First-principles data

Within PBE+U, trigonal ordered Cd0.5Zn0.5O [P3m1, #156] (at 20 GPa) is found to have a lowest q = 0 optical phonon frequency ν_opt (minus sign if imaginary) of 13.61 cm⁻¹.